{"formula": "cesium manganese oxide Cs3MnO4", "sg": "P2_1/m", "xc": "r²SCAN+U", "density ρ [g/cm^3]": 4.51, "E_hull (compound itself excluded from the hull) [meV atom⁻¹]": 22}
{"formula": "PbSbO2Cl", "sg": "Cmcm", "xc": "DFT (r2SCAN)", "density ρ [g/cm^3]": 6.93, "E_hull (compound itself excluded from the hull) [meV atom⁻¹]": -55, "cohesive energy per atom [eV/atom]": 3.92, "experimental value": "density = 7.02 g/cm³ (nadorite)"}
{"formula": "strontium manganese platinum oxide Sr2MnPtO6", "sg": "Fm-3m", "xc": "r²SCAN+U", "density ρ [g/cm^3]": 7.27, "E_hull (compound itself excluded from the hull) [meV atom⁻¹]": 96, "electronic density of states at the Fermi level N(E_F) [per eV per atom]": 0.34}
{"formula": "A-site-ordered BaMn2NdO6", "xc": "DFT (r2SCAN)", "density ρ [g/cm^3]": 6.92, "E_hull (compound itself excluded from the hull) [meV atom⁻¹]": 10, "electronic density of states at the Fermi level N(E_F) [per eV per atom]": 0.10}